Computed values

perovskite BaTiO₃:Hf (2 Hf_Ti per 8 f.u.), one quasi-random cell, stress-free, space group Cm, pseudocubic axes a ≤ b ≤ c; PBEsol on r2SCAN+rVV10 geometries (remark: not checked against measurements); average BEC of Ba along a 2.77 e; average Born effective charge of Ba along the b axis 2.77 e; mean Born effective charge Z*_cc of Ba 2.83 e; average BEC of Hf along a 6.60 e; average Born effective charge of Hf along the b axis 6.60 e; mean Born effective charge Z*_cc of Hf 5.97 e
monoclinic HfO₂ in P2₁/c, No. 14, point defect Snᵢ, in the lowest form on its migration path; hybrid DFT (HSE06) (remark: a rival form or path lies close; not checked against measurements); minimum principal component of the elastic dipole tensor, charge state +4, Fermi level at the valence band maximum (positive for expansion) 1.7 eV; median eigenvalue of P_ij for q = +4 and E_F = E_v (positive = lattice expansion) 26.4 eV; largest principal value of the elastic dipole tensor in charge state +4 with the Fermi level at the VBM (positive for lattice expansion) 36.7 eV
non-crystalline SiO₂ with 4.1 surface OH groups per square nanometer, reaction [C11H19O2]* + Ru(EtCp)2 → EtCp* + [C11H19O2]Ru(EtCp)* (Ru(EtCp)2 = bis(ethylcyclopentadienyl)ruthenium) at a full inhibitor layer of 2,2,6,6-tetramethyl-3,5-heptanedione (enol) (bound by Hthd + OH* → C11H19O2* + H2O; 1.4 per nm²), less one molecule per cell,, 1.45 nm² cell, gas at 10 Pa; transition-state theory on HSE06-D3(BJ)//r2SCAN+rVV10 (remark: not checked against measurements; from a constrained structure, not a true saddle; one patch of a glass that a learned potential made; the slab has a lower form; with estimated vibrations); common logarithm of the forward reaction rate coefficient (per second, from the adsorbed state) at 250 °C -53.1
Σ3 (441)/(225)[11̄0] asymmetric tilt grain boundary of CsCl-structured IrAl; PBEsol + SOC + Landauer transport (remark: the same calculation in r2SCAN missed its lab check on pure metals' clean boundaries; may not be converged); specific resistance (resistance × area) 8.91 fΩ m²; R̄ (incident from (441) grain) 73.0 %; R̄ (incident from (225) grain) 73.5 %; area-normalised Landauer conductance, G/A 0.08223 ×10¹⁵ S/m²